Calculated properties

PBE gives Cd4HfSnO8 (P2/m) (remark: doubtful) a directionally averaged hole effective mass (harmonic mean) of 1.851 m₀.
rev-vdW-DF2 gives CO2 (P6222) (remark: doubtful) a directionally averaged hole effective mass (harmonic mean) of 1.763 m₀.
PBEsol gives Hf3ZrO8 (I-42m) (+1% [001] uniaxial strain) (remark: doubtful) a directionally averaged hole effective mass (harmonic mean) of 1.196 m₀.
PBE gives Cd4Mg3ZnTe8 (I-4m2) (at 1.5 GPa) a directionally averaged hole effective mass (harmonic mean) of 0.255 m₀.